transition-state theory on optB88-vdW//r2SCAN+rVV10 predicts that the reaction Ir(MeCp)(chd) → Ir(MeCp)* + chd* (Ir(MeCp)(chd) = (1,3-cyclohexadiene)(methylcyclopentadienyl)iridium) on clean ruthenium (0001) surface (A = 1.01 nm², P = 10 Pa) (remark: r2SCAN+rVV10 missed its lab check on sticking probabilities; crowded by its periodic images; the adsorbed molecule has a nearly broken bond; the saddle covers only part of the step; with estimated vibrations) has a base-10 logarithm of the per-site net rate in s⁻¹ at 150 °C, assuming no competing reactions of 0.4, a base-10 logarithm of the per-site net rate in s⁻¹ at 250 °C, assuming no competing reactions of 3.0, a base-10 logarithm of the per-site net rate in s⁻¹ at 350 °C, assuming no competing reactions of 4.0 and a base-10 logarithm of the per-site net rate in s⁻¹ at 450 °C, assuming no competing reactions of 4.0. transition-state theory on rev-vdW-DF2//r2SCAN+rVV10 gives bis(ethylcyclopentadienyl)ruthenium adsorbed on a full inhibitor layer of benzaldehyde (bound by benzaldehyde → benzaldehyde*; 2.2 per nm²), less one molecule per cell, on bare TiN(100) (1.78 nm² cell, gas at 10 Pa) (remark: not checked against measurements; with estimated vibrations) a log10 of the fractional coverage of physisorbed or chemisorbed intact molecules in equilibrium with the gas at 250 °C, not counting reactions of -2.1. transition-state theory on ωB97M-V//r2SCAN+rVV10 predicts that the reaction C2H5S* + H2O → EtSH + OH* at a full inhibitor layer of ethanethiol (bound by EtSH + OH* → C2H5S* + H2O; 3.3 per nm²) on a-HfO2 with a surface OH coverage of 6.7 per nm² (A = 1.19 nm², P = 10 Pa) (remark: r2SCAN+rVV10 missed its lab check on layers' densities and losses; one patch of a glass that a learned potential made; the reference surface relaxed to a lower form; the saddle may be that of another motion) has an Arrhenius activation energy for reaction from the adsorbed state (250 °C) of 0.72 eV, a log10 of the forward rate constant from the adsorbed state (s⁻¹) at 250 °C of 4.5, a log10 of the backward rate constant (s⁻¹) at 250 °C of 4.7 and a log10 γ (γ = reaction probability per collision) at 250 °C of -5.6. transition-state theory on rev-vdW-DF2//r2SCAN+rVV10 predicts that the reaction Mo(NtBu)2(NMe2)2 → Mo(NtBu)2(NMe2)* + NMe2* (Mo(NtBu)2(NMe2)2 = bis(tert-butylimido)bis(dimethylamido)molybdenum) at a full inhibitor layer of butanethiol (bound by BuSH → C4H9S* + ½ H2; 6.1 per nm²), less one molecule per cell, on clean tungsten (110) surface (A = 1.48 nm², P = 10 Pa) (remark: not checked against measurements; a surface atom is drawn up, over an unknown barrier; from a constrained structure, not a true saddle; the final products' energy is unknown; the reference layer relaxed to a lower form; with estimated vibrations) has a base-10 logarithm of the per-site net rate in s⁻¹ at 150 °C, assuming no competing reactions of -79.3, a base-10 logarithm of the per-site net rate in s⁻¹ at 250 °C, assuming no competing reactions of -65.4 and a base-10 logarithm of the per-site net rate in s⁻¹ at 350 °C, assuming no competing reactions of -56.0. transition-state theory on rev-vdW-DF2//r2SCAN+rVV10 gives bis(ethylcyclopentadienyl)ruthenium adsorbed on a full inhibitor layer of butyl(dimethylamino)dimethylsilane (bound by SiMe2(nBu)(NMe2) → SiC8H20N* + ½ H2; 1.3 per nm²) on bare Cu(111) (1.48 nm² cell, gas at 10 Pa) (remark: not checked against measurements; with estimated vibrations) a log10 of the fractional coverage of physisorbed or chemisorbed intact molecules in equilibrium with the gas at 250 °C, not counting reactions of -7.8. transition-state theory on ωB97M-V//r2SCAN+rVV10 gives the reaction O-H* + HfCl4 → O-HfCl3* + HCl at a full inhibitor layer of benzoic acid (bound by PhCOOH + OH* → C7H5O2* + H2O; 3.4 per nm²) on amorphous SiO2 with 4.1 OH per nm² (1.45 nm² cell, gas at 10 Pa) (remark: not checked against measurements; one patch of a glass that a learned potential made; the slab has a lower form; with estimated vibrations) a log10 of the forward rate constant from the adsorbed state (s⁻¹) at 250 °C of -4.9.